Q: What does SevenNet-0 (machine-learned potential) give for a zinc substitutional on titanium in 1T-S2Ti (1/9 substitution) (remark: doubtful: it includes the strain energy of another functional's geometry)?
A: The substitution energy is 3.73 eV.

Q: What does r2SCAN give for orthorhombic AgCa2N (Cmcm)?
A: The energy of formation is -0.71 eV per atom.

Task: estimate the LDA result for HfZr3Cr2Mn6 (R3m).
Answer: calculated band gap 0.00 eV

Task: estimate the HSE06 result for a chlorine substitutional on oxygen in cubic Ba2FeNbO6 (Fm-3m) (1/24 substitution) (remark: not the ground state; doubtful: it includes the strain energy of another functional's geometry).
Answer: substitution energy 3.20 eV